First-principles data

| Formula | System | Functional | Remark | Width of a shear domain wall (Frenkel-Kontorova model) [nm] |
|---|---|---|---|---|
| parallel-stacked bilayer WSe₂ along the AbA BcB → AbA CaC sliding path | at +4% biaxial strain, sites lettered from the bottom, anions in capitals | DFT (LDA) | the same calculation in r2SCAN+rVV10 missed its lab check | 3.25 |